Calculated properties

Within B3LYP-D4/C-PCM with 12 explicit outer waters, [Ni(C$_{10}$H$_{12}$N$_{2}$O$_{8}$)(OH)]3- (solvent: water) (octahedral, triplet, ligand bound by 2 amine N and 3 carboxyl O; ligand, in any protonation state: ethylenediaminetetraacetate) is found to have an average Ni–O(carboxyl) bond length of 2.093 Å, a mean nickel–amine nitrogen bond length of 2.168 Å, a ⟨r(Ni–O$_{OH}$)⟩ of 2.020 Å, a H-bond count with outer waters (solute as donor) of 1 and a total number of HBs accepted from the outer solvating waters of 12.